According to r2SCAN, YRuGa₄ (Pmma, #51) has an elastic constant C11 of 143 GPa, an elastic constant C12 of 83.6 GPa, an elastic constant C13 of 81.9 GPa, an elastic constant C22 of 164 GPa, an elastic constant C23 of 72.2 GPa and an elastic constant C33 of 175 GPa.

According to r2SCAN, Ba₂Cu₂O₅ (Pna2₁, #33) has a modulus of rigidity (G) of 19.1 GPa, an E-modulus of 50.1 GPa, a transverse contraction ratio of 0.31, a ρ_calc of 5.26 g/cm^3, a K of 37.2 GPa and an elastic anisotropy index Aᵁ of 1.6.

According to r2SCAN, V₂NiRh₃ (Cmmm, #65) has a real part of the dielectric constant at a wavelength of 633 nm of -8.2 and an optical dielectric constant (imaginary part, 633 nm) of 49.

According to r2SCAN, TaSbO5 (C2/c) has an effective mass of holes normal to the (100) plane of 1.5 m_0, a hole mass along the b-axis of 1.6 m_0 and a mh* along c of 3.9 m_0.

At the r2SCAN level, Ti₂V₂Ni (I4/mmm, #139) shows a real part of the dielectric constant at a wavelength of 633 nm of -4.5 and an optical dielectric constant (imaginary part, 633 nm) of 24.

According to r2SCAN, SrRhPdSn₂ (P4/nmm, #129) has an average volume of strontium atoms by Bader partitioning of 19.2 Å^3, an average volume of rhodium atoms by Bader partitioning of 24.9 Å^3, an average volume of palladium atoms by Bader partitioning of 23.1 Å^3 and an average volume of tin atoms by Bader partitioning of 23.3 Å^3.

At the r²SCAN+rVV10 level, C₄H₁₆Cl₂N₈NiS₄ (I4, #79) shows a mean net atomic charge of Ni from Bader analysis of 0.96 e, a mean net atomic charge of C from Bader analysis of 1.00 e, a mean net atomic charge of N from Bader analysis of -1.30 e, a mean net atomic charge of H from Bader analysis of 0.47 e, a mean net atomic charge of S from Bader analysis of -0.17 e and a mean net atomic charge of Cl from Bader analysis of -0.71 e.

At the r²SCAN+U level, BaSr₂Mn₂Si₄O₁₄ (C2, #5) shows a magnetic moment of 0.35 μB/atom.

According to r2SCAN, YNiPt (P6̄2m, #189) has an imaginary part of the interband dielectric function at 0.5 eV of 71, an imaginary part of the interband dielectric function at 0.75 eV of 55, an imaginary part of the interband dielectric function at 1 eV of 34, an imaginary part of the interband dielectric function at 1.25 eV of 31, an imaginary part of the interband dielectric function at 1.5 eV of 30 and an imaginary part of the interband dielectric function at 2 eV of 22.

According to r2SCAN, Pd6Ag5S (Immm) has a D(EF) of 0.33 per eV per atom.

According to r2SCAN, Ca₂InSnN (P4/mmm, #123) has a formation energy from the elements of -0.67 eV/atom.

According to r²SCAN + spin-orbit coupling, phosphoryl trifluoride (POF₃) (P3̄m1, #164) has a VB spin splitting of 0.00 meV, a coefficient α of the SOC-induced valence-band spin splitting of 0.00 eV Å, a spin-orbit-induced spin splitting in the conduction band of 0.00 meV and a spin-splitting parameter α of the conduction band of 0.00 eV Å.

At the r2SCAN level, MgPd2Au (P4/mmm) shows a calculated energy band gap of 0.00 eV.

At the r2SCAN level, Au₄Zn₃ (R3̄, #148) shows a resistivity × MFP, worst axis of 11.2 ×10⁻¹⁶ Ω m².

At the r2SCAN level, Ba₂CaPaO₆ (P2₁/c, #14) shows a magnetic moment of 0.10 μB/atom.

At the HSE06 level, NaLiReBr₆ (P3̄1c, #163) shows a calculated energy band gap of 2.71 eV.

At the r²SCAN+rVV10 level, C₄H₂CdN₂O₂ (C2/c, #15) shows a B0 of 43 GPa.

At the r2SCAN level, Ra₆EuCl₂F₁₂ (P6̄, #174) shows an E_above_hull of 16 meV per atom, an atomization energy per atom of 5.06 eV/atom, a ρ_calc of 6.94 g/cm^3 and a formation enthalpy with spin-orbit coupling of -3.907 eV/atom.

At the r²SCAN + spin-orbit coupling level, K₂Mo₂O₃(O₂)₄·4H₂O (P1̄, #2) shows a VB spin splitting of 0.00 meV, a coefficient α of the SOC-induced valence-band spin splitting of 0.00 eV Å, a spin-orbit-induced spin splitting in the conduction band of 0.00 meV and a spin-splitting parameter α of the conduction band of 0.00 eV Å.

At the r2SCAN level, Sc₃RuGaAl₂Ge₂ (Amm2, #38) shows a number of 4p electrons per gallium atom in filled states of 2.3, a centre of gravity of the occupied Ga 4p states with respect to the Fermi energy of -3.58 eV, a number of 3p electrons per aluminum atom in filled states of 2.2, a centre of gravity of the occupied Al 3p states with respect to the Fermi energy of -3.65 eV, a number of 4s electrons per germanium atom in filled states of 1.3 and a centre of gravity of the occupied Ge 4s states with respect to the Fermi energy of -9.21 eV.

According to r2SCAN, Rb3AuGe4 (Pmmn) has an energy separation between the two highest valence bands of 0.00 eV.

According to r2SCAN, terbium tetraboride (TbB₄) (P4/mbm, #127) has a formation energy from the elements of -0.68 eV/atom.

At the r2SCAN level, Sc₅MnIr₆ (Immm, #71) shows a resistivity × MFP, worst axis of 19.7 ×10⁻¹⁶ Ω m² and a transport spin polarization Pt of 17 %.

At the r2SCAN level, Pd₆BiSb₂ (P6̄2m, #189) shows an elastic constant C11 of 184 GPa, an elastic constant C12 of 145 GPa, an elastic constant C13 of 103 GPa, an elastic constant C33 of 131 GPa and an elastic constant C44 of 18.0 GPa.